Calculated properties

r2SCAN run on Zr10In3Bi3 in #189 finished: lightness in the CIE L*a*b* color space = 78, CIE a* = -4, CIELAB yellow-blue coordinate b* = 11, CIELAB chroma = 12
r2SCAN+rVV10 run on Cs2TiSe3 in Cmcm finished: electric field gradient Vzz at Cs = 5.53 ×10²¹ V/m², Cs quadrupolar asymmetry parameter ηQ = 0.98, magnitude of the Cs quadrupole coupling constant = 0.459 MHz, maximum cesium nuclear quadrupole resonance (NQR) frequency = 0.088 MHz, electric field gradient Vzz at Ti = -1.28 ×10²¹ V/m², Ti quadrupolar asymmetry parameter ηQ = 0.71